DFT results

Pd7Fe2 (Fmmm), (0 1 0) surface, slab thickness = 11.3 Å by HSEsol -> magnetic moment per atom 1.06 μ_B/atom
TaRhCoZn (F-43m), (110) surface, 8.5 Å film by DFT (PBEsol) -> magnetic moment per atom 0.00 μ_B/atom
IrFe3, (100)-oriented film, film thickness ca. 8 Å, {0001} surface in the underlying hexagonal setting, Ru substitution at the outermost Fe positions by DFT (PBEsol) -> magnetic moment per atom 0.17 μ_B/atom
TiK2F5 (Immm), (1 0 0) surface, slab thickness = 4.0 Å by HSE06 hybrid DFT -> magnetic moment per atom 0.12 μ_B/atom